K$_{2}$CN$_{2}$ [No. 12], (100) facet, slab thickness = 8.1 Å by PBEsol -> surface energy 0.51 J m⁻²